First-principles data

With r2SCAN+rVV10, we obtain for a top Al atom (originally bonded to 5 F) carrying 2 py (py = pyridine) on α-AlF3 (11-20) surface (1.39 nm^2 surface supercell) (remark: a state may be metastable) a Bader net atomic charge (NAC) of Al of 2.62 e, a total Bader charge on the ligands of 0.15 e, an Al atom outward displacement of 0.27 Å, a bond length from the Al atom to its nearest bonded surface atom of 1.76 Å and a remaining surface coordination of the Al atom, ligands excluded of 4.